Computed values

HSE06 on r2SCAN geometries gives a Zn atom (bonded to 4 O; 3.42 Å from the defect) at an O vacancy (charge +2; the missing O was bonded to 4 Zn; nearest metals Zn at 2.1 Å, Zn at 2.6 Å, Zn at 2.7 Å, Zn at 2.8 Å and Zn at 3.4 Å) in amorphous Ga-Zn-O with Ga:Zn = 1:5 (remark: such values missed their lab check; a learned potential made the glass; the sign means little, as η is near 1) a C_Q (e²qQ/h) of ⁶⁷Zn of 19.9 MHz.

r2SCAN on r2SCAN+rVV10 geometries gives a Cl atom (bonded to Si; Cl-Si 2.11 Å; one of 3 alike) of intact adsorbed SiCl4 on (NH2 + H)/Si(100)-(2×1) (one pair per dimer, all NH2 on one side of the row) (coverage 0.85 per nm²) a ground-state Bader charge of Cl of -0.75 e, a net Bader charge of the core-ionized chlorine atom, core-hole charge included of -0.04 e, a number of electrons gained by the adsorbate on core-hole formation from Bader analysis, which overestimates the charge transfer of 0.15 and a highest minus lowest initial-state Cl 2p3/2 core-level shift (CLS) among like atoms of 0.17 eV.

G0W0@ωB97X-D3(BJ)//ωB97X-D3(BJ) gives gaseous RhF3 (name: rhodium trifluoride) (remark: not checked against measurements) a binding energy of occupied level 13, counted from the highest, with levels of like energy grouped of 17.3 eV, a binding energy of occupied level 14, counted from the highest, with levels of like energy grouped of 18.0 eV, a binding energy of occupied level 15, counted from the highest, with levels of like energy grouped of 18.0 eV, a binding energy of occupied level 16, counted from the highest, with levels of like energy grouped of 18.4 eV, a binding energy of occupied level 17, counted from the highest, with levels of like energy grouped of 35.8 eV and a binding energy of occupied level 18, counted from the highest, with levels of like energy grouped of 36.8 eV.

B3LYP-D4/C-PCM with no outer waters predicts that the uncharged aqueous species [WO(C2H3O2)(OH)2(H2O)2] (distorted octahedral, doublet, ligand bound by 1 carboxyl O; ligand, in any protonation state: acetate) has an oxygen–hydrogen bond length for the most positive hydrogen of 0.972 Å, a vibrational zero-point energy of 342.2 kJ/mol and a number of atoms directly bonded to the tungsten atom of 6.

r2SCAN on r2SCAN+rVV10 geometries gives an m-Hf0.5Zr0.5O2 (111) slab in vacuum (P21/c, 6 cation layers) (Hf and Zr in alternate planes, bare, doped with 1 Si for Hf per 49 Å² cell, dopants in the outermost cation layer) (remark: the same calculation in r2SCAN+rVV10 missed its lab check; includes a lasting rearrangement of the host) an energy change on moving Si from the middle of the film to this site (negative if favorable) of -1.817 eV per Si.

r2SCAN + transition-state theory with a kT/h prefactor gives an O dangling bond (backed by one Si) near the interface of SiO2 on Si0.75Ge0.25(110) strained to Si (5.7 Å into the amorphous SiO2 from interface 1, total charge 0, reaction: O-H + H′2 → O-H′ + HH′) (remark: one path at one site in one model; the same calculation in HSE06 missed its lab check) a common logarithm of the forward rate coefficient in s⁻¹, with zero-point correction, at 125 °C of -21.1, a common logarithm of the forward rate coefficient in s⁻¹, with zero-point correction, at 400 °C of -6.9, a log10 of the reverse-reaction rate per second with zero-point vibrational energy correction, 125 °C of -21.1 and a log10 of the reverse-reaction rate per second with zero-point vibrational energy correction, 400 °C of -6.9.

r2SCAN gives an O atom (bonded to 1 In and 2 Ga; 2.97 Å from the defect) at an O vacancy (charge 0; the missing O was bonded to 2 In and 1 Ga; nearest metals In at 1.6 Å, Ga at 1.8 Å, In at 2.7 Å, Ga at 3.0 Å and Ga at 3.3 Å) in amorphous In-Ga-O with In:Ga = 1:2 (remark: not checked against measurements; a learned potential made the glass; with the core hole its sign may differ) an O 1s binding energy shift in the initial-state approximation, relative to the O mean in the pristine film of 0.30 eV and a defect-induced initial-state shift in the O 1s binding energy of the same atom of 0.11 eV.

r2SCAN on r2SCAN+rVV10 geometries gives titanium-doped 2H-WSe2 (P63/mmc) at a doping level of 6.7×10²⁰ atoms/cm³ (4.17% W-site substitution) (bulk layered crystal, periodic array of neutral dopants, at the undoped r2SCAN+rVV10 lattice, no spin-orbit coupling) (remark: not checked against measurements) a calculated Eg (undoped host) of 1.136 eV.

r2SCAN predicts that an O atom (bonded to 2 In and 1 Ga; 3.96 Å from the defect) at an O vacancy with one H 2.1 Å away (charge -1; as H on metal; the missing O was bonded to 1 In and 3 Zn; the metals nearest to the vacant site are Zn at 1.6 Å, Zn at 1.9 Å, In at 2.0 Å, Zn at 2.7 Å and Zn at 3.3 Å) in amorphous oxide with a metal composition of In:Ga:Zn = 3:1:1 (remark: such values missed their lab check; a learned potential made the glass; it may ionize in a larger cell; metals trap two of the electrons, and in HSE06 such forms are almost never as stable as charge +1) has a ¹⁷O quadrupolar coupling constant C_Q of 3.05 MHz and an EFG asymmetry parameter η of 0.28.

LAK on r2SCAN geometries gives MgZnO2 (Pmc21) with Mo on 3.12% of the Zn sites (6.6×10²⁰ cm⁻³) (ordered alloy, periodic array of neutral dopants, at the undoped r2SCAN lattice, site symmetry 1, no spin-orbit coupling) (remark: not checked against measurements; another form is close in energy, and other methods may prefer it; one dopant per cell can't show mixed charge states) a number of free electrons donated by each dopant atom of 1.

LAK on r2SCAN geometries gives an O atom (bonded to 1 In, 1 Ga and 1 Zn; to 1 In, 1 Ga and 2 Zn without the defect; 2.39 Å from the defect) at interstitial H (charge -1; as a hydroxyl; nearest metals Zn at 2.3 Å, Zn at 2.4 Å, Ga at 2.5 Å, Ga at 2.6 Å and Zn at 2.7 Å) in amorphous oxide with a metal composition of In:Ga:Zn = 2:3:1 (remark: such values missed their lab check; a learned potential made the glass; metals trap two of the electrons, and in HSE06 such forms are almost never as stable as charge +1) a ¹⁷O quadrupolar coupling constant C_Q of 5.08 MHz.

r2SCAN gives Sb substituting for Si at the coincidence interface of tetragonal MoSi2(110) with N-terminated wurtzite AlN(000-1) (one solute atom per 0.71 nm², matched at 4:9 surface cells, rotated by 0.1°, AlN strained by -2.8% and -3.1%) (remark: not checked against measurements; an idealized interface, with no sites tried inside the AlN; may depend strongly on the coverage; the conductor would break within itself first; the fracture surfaces are metastable) a free-surface segregation energy (substitutional, bulk MoSi2 reference, solute on the MoSi2 fracture face, negative = binding) of -3.20 eV.

r2SCAN predicts that an O atom (bonded to 2 In and 2 Ga; 2.88 Å from the defect) at an O vacancy (charge +2; the missing O was bonded to 2 In and 1 Ga; nearest metals In at 2.5 Å, Ga at 2.6 Å, In at 2.6 Å, In at 3.2 Å and In at 3.5 Å) in amorphous oxide with a metal composition of In:Ga:Zn = 4:1:1 (remark: not checked against measurements; a learned potential made the glass; without the cell's charged background, about 0.2 eV higher per unit of positive charge; with the core hole its sign may differ) has an O 1s binding energy shift in the initial-state approximation, relative to the O mean in the pristine film of 0.53 eV and a defect-induced initial-state shift in the O 1s binding energy of the same atom of 0.12 eV.

ωB97M-V//ωB97X-D3(BJ) gives the gas-phase dissociation Y(iPr)Cl2⁻ → YCl2 + iPr⁻ (remark: not checked against measurements) a ΔE of dissociation at 0 K of 3.89 eV.

rev-vdW-DF2 predicts that an ordered monolayer of the phosphonic acid C6H7O3P (R-PO(OH)2 → RPO3H* + ½ H2, R = phenyl) on bare Cu(110) (4.46 molecules per nm², 2 per cell) (remark: not checked against measurements) has a φ (uncoated substrate) of 4.73 eV.

r2SCAN on r2SCAN+rVV10 geometries gives a surface O atom (bonded to 2 Ga, and to Ga of the adsorbate; 1.7 Å below the adsorbate-free surface's top heavy atom) beside the adsorbed product of the step O-GaEt2* + O3 → O-GaEt(CH2CH2-OOOH)* (earlier: GaEt3 binds at O-H and loses Et as C2H6) on hydroxyl-terminated beta-Ga2O3 (010) surface carrying 5.8 OH/nm² at terminal sites and 5.8 OH/nm² at bridging sites (coverage 0.73 per nm²) (remark: the product may have lower forms) a ground-state Bader charge of O of -1.28 e and a net Bader charge of the core-ionized oxygen atom, core-hole charge included of -0.78 e.

r2SCAN predicts that 4H-SiC (P63mc) with a substitutional Tl concentration of 1.3×10²¹/cm³ (2.78% of C lattice sites) (periodic array of neutral dopants, site beside 4 Si (hexagonal), at the undoped r2SCAN lattice, site symmetry 3m, no spin-orbit coupling) (remark: not checked against measurements; another form is close in energy, and other methods may prefer it) has a calculated Eg(doped) − Eg(undoped), taken between host-like band edges of 0.199 eV.

RPBE on r2SCAN geometries gives the recoil ejection of HfBr2 from the surface of m-HfO2(-111) surface, modified from bare by replacing O with 2 Br (3.1 nm⁻²) (kick along the outward normal to the group HfBr2 as a whole with ligands that it shared with its neighbours, which has 4 Hf-O and 3 Br-Hf bonds to the surface and whose Hf lies 2.50 Å below the highest atom, 1.31 nm² cell at 0 K) (remark: not checked against measurements) a neutral HfBr2 removal energy at frozen geometry of 15.91 eV.

r2SCAN predicts that InGaZnO4 (R3m) containing 1.4×10²¹ cm⁻³ of Y_Zn defects (11.1% of Zn sites) (crystal with Ga and Zn in separate layers, periodic array of neutral dopants, at the undoped r2SCAN lattice, site symmetry m) (remark: not checked against measurements; the cell's shape limits the site symmetry) has a mean nearest-neighbour distance of yttrium of 2.131 Å, a distance from Y to its closest neighboring atom of 2.117 Å, a largest distance from Y to a nearest neighbor of 2.138 Å, a shift of Y away from its nominal lattice site of 0.00 Å and a mean nearest-neighbour distance at the substitution site in the pristine host of 1.987 Å.

r2SCAN gives an extra Co atom in densified amorphous SiO2 (charge -1, mean over cells' lowest sites) (remark: the glass is a bond-switching model) a Bader partial charge of cobalt of 0.43 e and a spin moment of the whole cell (N↑ − N↓) of 2 Bohr magnetons.

r2SCAN predicts that a Ga atom (bonded to 4 O; 3.21 Å from the defect) at interstitial H (charge -1; as H on metal; nearest metals Zn at 1.6 Å, Ga at 1.8 Å, Ga at 2.7 Å, Ga at 2.8 Å and Ga at 2.8 Å) in amorphous Ga-Zn-O with Ga:Zn = 5:1 (remark: such values missed their lab check; a learned potential made the glass; usually not the lowest form at this charge) has a C_Q(⁷¹Ga) of -10.7 MHz and an EFG asymmetry parameter η of 0.83.

LDA on r2SCAN+rVV10 geometries gives an m-ZrO2 (101) slab in vacuum (P21/c, 8 cation layers) (with 2 H2O taken up on each face per 42 Å² cell) (remark: the same calculation in r2SCAN+rVV10 missed its lab check) a γ_surf (mean of both faces, relative to the crystal and free H2O at 0 K) of 0.2 J/m² and an adsorption energy per H2O relative to the bare film (negative if favorable) of -2.116 eV.

r2SCAN gives the chlorine-arsenic pair (Cl_C–As_Si) in 4H-CSi (on the hexagonal site of C and the hexagonal site of Si, net spin 0 μB at charge 0 and 1 μB at charge -1) (remark: depends on the cell's size; one charge would lose its carrier to a band) a total mass-weighted distortion ΔQ (0/-1) of 1.40 amu^½ Å and a maximum atomic displacement between charge states 0 and -1 of 0.24 Å.

DD-r2SCAN predicts that the boron-aluminum pair (B_Si–Al_Si) in α-quartz O2Si (in its lowest form at each charge) (remark: the supercell may bias an open shell's anisotropy; not checked against measurements) has a lowest principal elastic dipole moment at charge -1 and EF = Ev (positive sign: defect expands the lattice) of -3.9 eV, an intermediate principal value of the force dipole tensor (elastic dipole, positive for dilation of the crystal) in the -1 charge state, EF at the valence band top of -1.0 eV and a most positive principal value of the elastic dipole tensor for charge state -1, Fermi level pinned at the VBM (positive for an expansive defect) of 3.8 eV.